Computed values

Q: What does RPBE//r2SCAN+rVV10 give for the reaction Pb (adatom) + Sb (top layer) → Pb (top layer) + Sb (adatom) (incorporation of an adatom) on clean Si(001)-2×1 terminated by a monolayer of Sb (in-plane supercell area 2.36 nm²) (remark: not checked against measurements; includes a rearrangement of the surface)?
A: The incorporation energy (negative if favourable) is 0.78 eV.

Task: estimate the RPBE//r2SCAN+rVV10 result for the reaction N (adatom) + P (top layer) → N (top layer) + P (adatom) (incorporation of an adatom) on clean (110) face of GaP (in-plane supercell area 1.25 nm²) (remark: not checked against measurements; includes a rearrangement of the surface).
Answer: incorporation energy (negative if favourable) -0.27 eV

Task: estimate the r2SCAN+rVV10 result for the reaction Te (adatom) + Si (top layer) → Te (top layer) + Si (adatom) (incorporation of an adatom) on clean Si(001)-(2×1) under −3.0% biaxial strain (in-plane supercell area 2.22 nm²) (remark: not checked against measurements).
Answer: incorporation energy (negative if favourable) 0.26 eV